DFT results

Task: estimate the r²SCAN result for the (111) cubic TiCoCuSn surface (F-43m, No. 216) (remark: may be polar).
Answer: E_surf 1.67 J/m²

Q: What does r²SCAN give for monoclinic HoMoSiB2 (P2_1/m, No. 11)?
A: The density is 7.94 g cm⁻³, the decomposition energy ΔEd (compound minus competing phases) is 43 meV atom⁻¹ and the Fermi-level density of states is 0.33 per eV per atom.

Task: estimate the r2SCAN+rVV10 result for the (100) surface of Cu2Al2SeS3 (Pm) (against: TiO2).
Answer: semilocal ionization energy 4.92 eV and semilocal EA 3.21 eV

Q: What does HSE06+D3 give for Tl2Cu2GeS4 (C2)?
A: The computed direct band gap is 1.63 eV, the density is 6.68 g cm⁻³ and the decomposition energy ΔEd (compound minus competing phases) is 31 meV atom⁻¹.